formula & symmetry & system & theory & remark & result \\
\hline
CaSr₃IrO₆ & R3̄c & random-alloy phase & DFT (r2SCAN) & - & mixing energy 10.5 meV per atom; Ω (regular solution model) 0.153 eV per shared site; net spin magnetization 0.09 μB per atom; mass per unit volume 6.24 g/cm³; V/V_Vegard − 1 0.3 % \\
Ni0.75Cu0.25WO4 & P2/c & random alloy & r2SCAN+U & - & mixing energy 5.8 meV per atom; Ω (regular solution model) 0.187 eV per shared site; net spin magnetization 0.00 μB per atom; mass per unit volume 7.92 g/cm³; V/V_Vegard − 1 -0.8 % \\
RuZr₀.₇₆₇Si₀.₂₃₃ & Pm3̄m & random-alloy phase & DFT (r2SCAN) & - & mixing energy 22.3 meV per atom; Ω (regular solution model) 0.250 eV per shared site; mass per unit volume 9.12 g/cm³; V/V_Vegard − 1 0.7 % \\
Sb₂S₁.₁₂₅Se₁.₈₇₅ & Pnma & random-alloy phase & r2SCAN+rVV10 & - & mixing energy 5.5 meV per atom; Ω (regular solution model) 0.039 eV per shared site; mass per unit volume 5.30 g/cm³; V/V_Vegard − 1 0.6 % \\
Ni0.5Co1.5GeO4 & Fd-3m & random alloy & r2SCAN+U & - & mixing energy 1.4 meV per atom; Ω (regular solution model) 0.026 eV per shared site; net spin magnetization 0.79 μB per atom; mass per unit volume 5.88 g/cm³; V/V_Vegard − 1 0.0 % \\
Sr₂V₀.₄₆₇Ir₀.₅₃₃O₄ & I4/mmm & random-alloy phase & r2SCAN+U & One of its two starts of the spins gave no result, and may have been far lower, so its energies are only upper limits & mixing energy -18.8 meV per atom; Ω (regular solution model) -0.530 eV per shared site; net spin magnetization 0.03 μB per atom; mass per unit volume 6.44 g/cm³; V/V_Vegard − 1 -1.0 % \\
Pt₀.₃₇₅Zn₀.₆₂₅O & P6₃mc & random-alloy phase & DFT (r2SCAN) & The cell didn't keep the structure that is given, since its atoms moved up to 1.5 Å from their sites, the atoms of one kind of site moved 0.52 Å together and it was strained by 6%, so its values are those of a distorted form & mixing energy -31.0 meV per atom; Ω (regular solution model) -0.265 eV per shared site; net spin magnetization 0.00 μB per atom; mass per unit volume 8.88 g/cm³; V/V_Vegard − 1 0.7 % \\
Fe₀.₇₅Ni₂.₂₅P & I4̄ & random-alloy phase & DFT (r2SCAN) & - & mixing energy 22.5 meV per atom; Ω (regular solution model) 0.160 eV per shared site; net spin magnetization 0.53 μB per atom; mass per unit volume 7.80 g/cm³; V/V_Vegard − 1 0.9 % \\
Pd₄S₀.₅Se₀.₅ & P4̄2₁c & random-alloy phase & DFT (r2SCAN) & - & mixing energy 2.7 meV per atom; Ω (regular solution model) 0.055 eV per shared site; mass per unit volume 10.41 g/cm³; V/V_Vegard − 1 0.0 % \\
GaP₀.₇₅₆Sb₀.₂₄₄ & F4̄3m & random-alloy phase & r2SCAN+rVV10 & - & mixing energy 43.0 meV per atom; Ω (regular solution model) 0.466 eV per shared site; mass per unit volume 4.66 g/cm³; V/V_Vegard − 1 -0.3 % \\
Ga1.25Al0.75O3 & C2/m & random alloy & DFT (r2SCAN) & - & mixing energy 5.0 meV per atom; Ω (regular solution model) 0.053 eV per shared site; mass per unit volume 5.12 g/cm³; V/V_Vegard − 1 0.0 % \\
Lu₀.₇₅Sc₁.₂₅O₃ & Ia3̄ & random-alloy phase & DFT (r2SCAN) & - & mixing energy 14.1 meV per atom; Ω (regular solution model) 0.150 eV per shared site; mass per unit volume 6.19 g/cm³; V/V_Vegard − 1 0.1 % \\